Computed values

triclinic Sn2Ge7Si (P1) by r²SCAN => average distance between Sn and its 4 nearest neighbours 2.635 Å
triclinic Ba4Sn3GeO12 (P1) by r²SCAN => average distance between Sn and its 4 nearest neighbours 2.012 Å
monoclinic Sn3Pb3Si4Ge2 (Cm) by r²SCAN => average distance between Sn and its 4 nearest neighbours 2.720 Å, average distance between Pb and its 4 nearest neighbours 2.768 Å
SnSi4 (C2/m) by r²SCAN => average distance between Sn and its 4 nearest neighbours 2.577 Å
monoclinic Cu4SnPbTe6 (Cm) by r²SCAN => average distance between Sn and its 4 nearest neighbours 2.828 Å, average distance between Pb and its 4 nearest neighbours 2.958 Å
monoclinic SnC3Si6 (Cm) by r²SCAN => average distance between Sn and its 4 nearest neighbours 2.311 Å, average distance between C and its 4 nearest neighbours 1.966 Å